Simulation summary

Calculations on V2H (C222, #21) with PBEsol yield a wavenumber of the lowest-lying optical phonon at the Brillouin zone centre (negative if imaginary) of 207.8 cm^-1, a total EPC strength λ of 0.444 and an electron mean free path λ (300 K) of 5.611 nm. With vdW-DF-C09, we obtain for cubic Laves phase LaIr2 a wavenumber of the lowest-lying optical phonon at the Brillouin zone centre (negative if imaginary) of 65.83 cm^-1. With PBEsol, we obtain for SrZn2F6 (P-31m, #162) (+1% [1-100] uniaxial strain) a wavenumber of the lowest-lying optical phonon at the Brillouin zone centre (negative if imaginary) of 93.14 cm^-1, a mean high-frequency relative permittivity of 2.320 and a static refractive index n(0) averaged over directions of 1.523. With r2SCAN, we obtain for Al2Cu2S2TeSe (Cm, #8) (same cell size and shape as Sc2Cu2S2TeSe) a wavenumber of the lowest-lying optical phonon at the Brillouin zone centre (negative if imaginary) of -26.30 cm^-1. Calculations on BaScAgS2Se (Cmcm) (at 3 GPa) with r2SCAN yield a wavenumber of the lowest-lying optical phonon at the Brillouin zone centre (negative if imaginary) of 47.54 cm^-1, a mean high-frequency relative permittivity of 7.021 and a static refractive index n(0) averaged over directions of 2.650. With r2SCAN, we obtain for Pd8Te (I4/mmm, #139) (-1% [001] uniaxial strain) a wavenumber of the lowest-lying optical phonon at the Brillouin zone centre (negative if imaginary) of 66.11 cm^-1. With PBEsol, we obtain for wurtz-stannite Cu2CdSiS4 (at a pressure of 2.5 GPa) a wavenumber of the lowest-lying optical phonon at the Brillouin zone centre (negative if imaginary) of 45.97 cm^-1. With HSE06, we obtain for AuPbBi (F-43m) (on the lattice of AuSnBi) a wavenumber of the lowest-lying optical phonon at the Brillouin zone centre (negative if imaginary) of 74.60 cm^-1. Calculations on LiNaMoO4 (I-4, #82) with r²SCAN+D3(BJ) yield a wavenumber of the lowest-lying optical phonon at the Brillouin zone centre (negative if imaginary) of 131.6 cm^-1, a mean high-frequency relative permittivity of 2.531, a static refractive index n(0) averaged over directions of 1.591 and a ne − no of 0.035. With PBEsol, we obtain for RbF2 (I4/mmm, #139) (+2% [100] uniaxial strain) a wavenumber of the lowest-lying optical phonon at the Brillouin zone centre (negative if imaginary) of 85.99 cm^-1. With r2SCAN, we obtain for YMn2Cu (R3m, #160) a wavenumber of the lowest-lying optical phonon at the Brillouin zone centre (negative if imaginary) of 119.8 cm^-1. Calculations on Mg2CdZnO4 (P3m1, #156) with PET-OMat-S (machine-learned potential) yield a wavenumber of the lowest-lying optical phonon at the Brillouin zone centre (negative if imaginary) of 59.03 cm^-1, an average lattice thermal conductivity at room temperature of 19.75 W/(m K), a κph(300 K) perpendicular to the c axis of 25.55 W/(m K), a phonon thermal conductivity along the c-axis at room temperature of 8.174 W/(m K) and an average lattice thermal conductivity of the isotopically pure crystal at room temperature of 21.11 W/(m K).